HSE06 on r²SCAN geometries run on amorphous In-Ga-Zn oxide (In:Ga:Zn = 2:1:1), Zn atom (bonded to 4 O; 3.00 Å from the defect) at an O vacancy with one H 2.2 Å away (charge -1; as H on metal; the missing O was bonded to 1 In and 2 Ga; the metals nearest to the vacant site are Ga at 1.0 Å, Ga at 1.8 Å, In at 2.7 Å, In at 3.0 Å and Zn at 3.4 Å) (remark: such values missed their lab check; a learned potential made the glass; metals trap two of the electrons, and in HSE06 such forms are almost never as stable as charge +1) finished: ⁶⁷Zn quadrupolar coupling constant C_Q = -14.1 MHz
HSE06 on r²SCAN geometries run on amorphous indium zinc oxide with an atomic In:Zn ratio of 2:1, Zn atom (bonded to 4 O; 3.78 Å from the defect) (the higher in coupling of 2 such) at an O vacancy (charge +2; the missing O was bonded to 3 In; nearest metals In at 2.0 Å, In at 2.3 Å, Zn at 3.3 Å, In at 3.3 Å and In at 3.6 Å) (remark: such values missed their lab check; a learned potential made the glass; the structure isn't a minimum in HSE06; includes a lasting rearrangement of the glass) finished: ⁶⁷Zn quadrupolar coupling constant C_Q = 15.9 MHz
r²SCAN run on amorphous indium zinc oxide with an atomic In:Zn ratio of 1:3, Zn atom (bonded to 5 O; 3.91 Å from the defect) at an O vacancy holding one H (charge -1; as H on metal; the missing O was bonded to 2 In and 2 Zn; nearest metals Zn at 2.1 Å, In at 2.2 Å, In at 2.3 Å, Zn at 2.8 Å and Zn at 3.0 Å) (remark: such values missed their lab check; a learned potential made the glass; it may ionize in a larger cell; metals trap two of the electrons, and in HSE06 such forms are almost never as stable as charge +1) finished: ⁶⁷Zn quadrupolar coupling constant C_Q = -26.6 MHz, ηQ = 0.37
r²SCAN run on amorphous gallium zinc oxide with an atomic Ga:Zn ratio of 1:5, Zn atom (bonded to 4 O; 3.99 Å from the defect) at an O vacancy (charge +2; the missing O was bonded to 1 Ga and 3 Zn; nearest metals Zn at 2.3 Å, Zn at 2.4 Å, Zn at 2.5 Å, Ga at 3.1 Å and Zn at 3.4 Å) (remark: such values missed their lab check; a learned potential made the glass; includes a lasting rearrangement of the glass) finished: ⁶⁷Zn quadrupolar coupling constant C_Q = -15.4 MHz, ηQ = 0.29
r²SCAN with semicore states run on amorphous indium zinc oxide with an atomic In:Zn ratio of 1:5, Zn atom (bonded to 4 O at 1.90 to 2.02 Å), sample 6, generated by quenching, no defect introduced (remark: such values missed their lab check; a learned potential made the glass) finished: ⁶⁷Zn quadrupolar coupling constant C_Q = 20.6 MHz
HSE06 on r²SCAN geometries run on amorphous In-Ga-Zn oxide (In:Ga:Zn = 1:1:4), Zn atom (bonded to 4 O; 3.07 Å from the defect) at an O vacancy holding two H (charge +2; as one H on metal and a hydroxyl; the missing O was bonded to 2 In and 2 Zn; nearest metals In at 1.9 Å, Zn at 2.1 Å, Zn at 2.2 Å, Ga at 3.1 Å and In at 3.2 Å) (remark: such values missed their lab check; a learned potential made the glass) finished: ⁶⁷Zn quadrupolar coupling constant C_Q = 16.0 MHz
r²SCAN run on amorphous gallium zinc oxide with an atomic Ga:Zn ratio of 2:1, Zn atom (bonded to 6 O; 3.92 Å from the defect) at an O vacancy with one H 2.5 Å away (charge -1; as H on metal; the missing O was bonded to 2 Ga and 2 Zn; the metals nearest to the vacant site are Zn at 1.6 Å, Ga at 2.1 Å, Ga at 2.2 Å, Zn at 2.4 Å and Ga at 3.6 Å) (remark: such values missed their lab check; a learned potential made the glass; metals trap two of the electrons) finished: ⁶⁷Zn quadrupolar coupling constant C_Q = 6.1 MHz, ηQ = 0.71
LAK on r²SCAN geometries run on amorphous gallium zinc oxide with an atomic Ga:Zn ratio of 1:2, Zn atom (bonded to 4 O; 3.71 Å from the defect) at an O vacancy with one H 4.0 Å away (charge -1; as H on metal; the missing O was bonded to 1 Ga and 2 Zn; the metals nearest to the vacant site are Zn at 1.4 Å, Zn at 1.7 Å, Ga at 2.1 Å, Ga at 3.1 Å and Zn at 3.2 Å) (remark: such values missed their lab check; a learned potential made the glass; metals trap two of the electrons, and in HSE06 such forms are almost never as stable as charge +1) finished: ⁶⁷Zn quadrupolar coupling constant C_Q = 44.7 MHz
r²SCAN run on amorphous In-Ga-Zn oxide (In:Ga:Zn = 1:3:2), Zn atom (bonded to 4 O and 1 H; to 4 O without the defect; 1.67 Å from the defect) at an O vacancy holding one H (charge +1; as H on metal; the missing O was bonded to 2 Ga and 2 Zn; nearest metals Zn at 1.7 Å, Ga at 1.9 Å, Ga at 2.3 Å, Zn at 2.4 Å and Ga at 3.4 Å) (remark: such values missed their lab check; a learned potential made the glass) finished: ⁶⁷Zn quadrupolar coupling constant C_Q = -15.2 MHz, ηQ = 0.70
HSE06 on r²SCAN geometries run on amorphous indium gallium zinc oxide with an atomic ratio of In:Ga:Zn = 2:1:3, Zn atom (bonded to 4 O; 3.00 Å from the defect) (the higher in coupling of 2 such) at interstitial H (charge -1; as a hydroxyl; nearest metals In at 2.5 Å, In at 2.5 Å, Zn at 2.9 Å, In at 2.9 Å and Zn at 3.0 Å) (remark: such values missed their lab check; a learned potential made the glass; metals trap two of the electrons, and in HSE06 such forms are almost never as stable as charge +1; includes a lasting rearrangement of the glass) finished: ⁶⁷Zn quadrupolar coupling constant C_Q = 27.9 MHz
HSE06 on r²SCAN geometries run on amorphous indium gallium zinc oxide with an atomic ratio of In:Ga:Zn = 1:3:6, Zn atom (neighbours O at 1.91, 1.96, 1.98 and 1.99 Å; nearest metal Zn at 2.71 Å; 2.54 Å from the defect) at interstitial H (charge +1; as a hydroxyl; nearest metals Zn at 2.5 Å, Zn at 2.5 Å, Zn at 2.6 Å, Ga at 3.1 Å and In at 3.6 Å) (remark: such values missed their lab check; a learned potential made the glass; includes a lasting rearrangement of the glass) finished: ⁶⁷Zn quadrupolar coupling constant C_Q = 32.3 MHz, ηQ = 0.29
LAK on r²SCAN geometries run on amorphous indium zinc oxide with an atomic In:Zn ratio of 5:1, Zn atom (bonded to 4 O; 2.34 Å from the defect) at interstitial H (charge +1; as a hydroxyl; nearest metals Zn at 2.3 Å, Zn at 2.3 Å, In at 2.5 Å, In at 2.6 Å and In at 2.7 Å) (remark: such values missed their lab check; a learned potential made the glass) finished: ⁶⁷Zn quadrupolar coupling constant C_Q = 17.3 MHz
HSE06 on r²SCAN geometries run on amorphous indium zinc oxide with an atomic In:Zn ratio of 1:2, Zn atom (bonded to 4 O; 3.99 Å from the defect) at interstitial H (charge -1; as H on metal; nearest metals Zn at 1.6 Å, In at 1.8 Å, Zn at 2.3 Å, Zn at 3.3 Å and In at 3.4 Å) (remark: such values missed their lab check; a learned potential made the glass; usually not the lowest form at this charge) finished: ⁶⁷Zn quadrupolar coupling constant C_Q = 22.1 MHz
r²SCAN run on amorphous gallium zinc oxide with an atomic Ga:Zn ratio of 1:1, Zn atom (bonded to 4 O; 3.44 Å from the defect) at interstitial H (charge -1; as H on metal; nearest metals Zn at 1.7 Å, Zn at 1.7 Å, Ga at 2.6 Å, Ga at 3.0 Å and Zn at 3.4 Å) (remark: such values missed their lab check; a learned potential made the glass; the structure isn't a minimum in HSE06; usually not the lowest form at this charge) finished: ⁶⁷Zn quadrupolar coupling constant C_Q = 20.9 MHz, ηQ = 0.48
LAK on r²SCAN geometries run on amorphous In-Ga-Zn oxide (In:Ga:Zn = 1:1:2), Zn atom (bonded to 4 O at 1.95 to 2.05 Å), defect-free, quenched sample 7 (remark: such values missed their lab check; a learned potential made the glass) finished: ⁶⁷Zn quadrupolar coupling constant C_Q = 21.7 MHz
HSE06 on r²SCAN geometries run on low-density non-crystalline InGaZnO₄ (mass density 5.24 g/cm³), Zn atom (bonded to 5 O; 3.93 Å from the defect) at an O vacancy with one H 2.6 Å away (charge -1; as H on metal; the missing O was bonded to 2 In and 2 Zn; the metals nearest to the vacant site are In at 1.6 Å, In at 2.0 Å, Zn at 2.2 Å, Zn at 2.3 Å and Ga at 3.4 Å) (remark: such values missed their lab check; a learned potential made the glass; metals trap two of the electrons, and in HSE06 such forms are almost never as stable as charge +1) finished: ⁶⁷Zn quadrupolar coupling constant C_Q = 13.7 MHz
LAK on r²SCAN geometries run on amorphous In-Ga-Zn oxide (In:Ga:Zn = 4:1:1), Zn atom (bonded to 5 O; 2.89 Å from the defect) at interstitial H (charge -1; as a hydroxyl; nearest metals Zn at 2.3 Å, In at 2.6 Å, In at 2.6 Å, Zn at 2.9 Å and In at 3.0 Å) (remark: such values missed their lab check; a learned potential made the glass; it may ionize in a larger cell; metals trap two of the electrons, and in HSE06 such forms are almost never as stable as charge +1) finished: ⁶⁷Zn quadrupolar coupling constant C_Q = 12.1 MHz
r²SCAN run on amorphous In-Ga-Zn oxide (In:Ga:Zn = 3:2:1), Zn atom (bonded to 5 O; to 4 O without the defect; 2.33 Å from the defect) at an O vacancy holding one H (charge +1; as H on metal; the missing O was bonded to 1 In, 1 Ga and 1 Zn; nearest metals Ga at 1.8 Å, In at 2.1 Å, Zn at 2.3 Å, Ga at 3.1 Å and In at 3.7 Å) (remark: such values missed their lab check; a learned potential made the glass) finished: ⁶⁷Zn quadrupolar coupling constant C_Q = 19.3 MHz, ηQ = 0.31
LAK on r²SCAN geometries run on amorphous indium zinc oxide with an atomic In:Zn ratio of 1:1, Zn atom (bonded to 4 O; 3.65 Å from the defect) at an O vacancy holding one H (charge +1; as H on metal; the missing O was bonded to 1 In and 2 Zn; nearest metals Zn at 1.8 Å, In at 2.1 Å, Zn at 2.4 Å, Zn at 3.4 Å and Zn at 3.5 Å) (remark: such values missed their lab check; a learned potential made the glass; the structure isn't a minimum in HSE06) finished: ⁶⁷Zn quadrupolar coupling constant C_Q = -26.0 MHz
HSE06 on r²SCAN geometries run on amorphous indium gallium zinc oxide with an atomic ratio of In:Ga:Zn = 3:1:1, Zn atom (bonded to 4 O; 3.79 Å from the defect) at interstitial H (charge -1; as a hydroxyl; nearest metals Ga at 2.5 Å, In at 2.6 Å, In at 2.7 Å, Zn at 2.8 Å and In at 2.8 Å) (remark: such values missed their lab check; a learned potential made the glass; it may ionize in a larger cell; metals trap two of the electrons, and in HSE06 such forms are almost never as stable as charge +1) finished: ⁶⁷Zn quadrupolar coupling constant C_Q = 31.1 MHz
r²SCAN run on amorphous In-Ga-Zn oxide (In:Ga:Zn = 5:1:3), Zn atom (bonded to 5 O; 3.33 Å from the defect) at an O vacancy holding one H (charge +1; as H on metal; the missing O was bonded to 2 In and 2 Zn; nearest metals Zn at 1.8 Å, In at 2.2 Å, In at 2.2 Å, Zn at 2.9 Å and Zn at 3.5 Å) (remark: such values missed their lab check; a learned potential made the glass; the sign means little, as η is near 1) finished: ⁶⁷Zn quadrupolar coupling constant C_Q = 10.7 MHz, ηQ = 0.93